Simulation summary

formula & system & functional & remark & result \\
\hline
bare (100)-oriented silicon surface with asymmetric dimers in a primitive (2×2) pattern & C atom (in C6H15O3Si; bonded to 3 H and C; one of 3 alike) of reacted Si(OEt)4 (split into C6H15O3Si (on Si) and C2H5O (on Si)), adsorbed at a surface density of 0.85 × 10¹⁴ per cm² & r²SCAN on r²SCAN+rVV10 geometries & other products may be lower & ground-state Bader charge of C -0.03 e; final-state Bader charge of C, including the core-hole charge -1.16 e; adsorbate Bader electron gain in the core-hole state (overstates charge transfer) 0.13; initial-state C 1s CLS range over like atoms (max − min) 0.24 eV \\
a-SiBCN containing 8 at.% H (Si28B24N54C8H10 cell) & one N2 molecule, at one cell's bottleneck, in a ring of 3 Si, 2 B, 1 C and 4 N atoms, centred 1.17 Å from the nearest atom of the undisturbed glass, closest contact N to N 2.26 Å & r²SCAN+rVV10 & the glass is a bond-switching model; for the intact gas, which may also react with the glass; counted from a lower form of the glass & hop distance over the barrier 6.7 Å; maximum net displacement of a glass atom in the jump over the barrier 0.7 Å; single-hop migration barrier from the shallower site (coarser settings) 3.03 eV; migration energy Em for that individual jump from its deeper side, computed with coarser settings 4.29 eV \\
the gas-phase reaction ReCp(CO)2(NCMe) → ReCp(CO)(NCMe) + CO & NCMe: acetonitrile & PBE0-D3(BJ) & - & d_reactant(Re-C), leaving ligand 1.891 Å; overall Wiberg-Mayer bond order between the leaving ligand and the rest of the complex 1.25; relaxed force constant (1/compliance constant) of the scissile bond 407 N/m; Bader fragment charge of the leaving ligand before dissociation -0.38 e; electronic dissociation energy to unrelaxed fragments 342 kJ/mol \\
gas-phase dissociation GeH2(NMe3) → GeH(NMe3) + H & - & CCSD(T)//ωB97X-D3(BJ) & not checked against measurements & bond cleavage energy at 0 K 3.05 eV \\